1. rhombohedral NiGeF6 [R-3, rhombohedral]: GGA-PBEsol magnetic moment 0.25 μB/atom
2. L12 Ni3In, uniaxial strain ∥ [110]: +1%: LDA magnetic moment 0.15 μB/atom
3. Fr2MoCuI6 [Fm-3m], at 0.5 GPa: HSE06 (remark: not the ground state) magnetic moment 0.30 μB/atom
4. tetragonal ZrMoNi2Ge4 (zirconium molybdenum nickel germanide) [P4mm, tetragonal]: r²SCAN magnetic moment 0.12 μB/atom
5. SrMoF6 [P312], +1.6% biaxial strain in the (11-20) plane: BLYP magnetic moment 0.25 μB/atom
6. Co3Ga2Ge [Cmmm]: r²SCAN+rVV10 magnetic moment 0.32 μB/atom
7. rhombohedral RbCrF6 (rubidium chromium fluoride) [R-3, rhombohedral]: GGA-PBEsol magnetic moment 0.12 μB/atom
8. Sr2Fe2OS2Cl2 [I4/mmm], -1% uniaxial strain along [001]: r²SCAN+SOC magnetic moment 0.89 μB/atom
9. trigonal CoAuCu intermetallic [P3m1, trigonal]: MS-B86bl magnetic moment 0.60 μB/atom
10. TiAgF6 [P-1], +1.5% biaxial strain in the (001) plane, other dimensions held: r²SCAN magnetic moment 0.12 μB/atom
11. PtNi [R-3m]: AM05 magnetic moment 0.53 μB/atom; vs measured: PtNi (disordered, Fm-3m): saturation moment per atom 0.25 μB (disordered, vibrating sample magnetometer)
12. tetragonal SrMn2C2 (strontium manganese carbide) [I4/mmm, tetragonal]: r²SCAN+SOC magnetic moment 0.82 μB/atom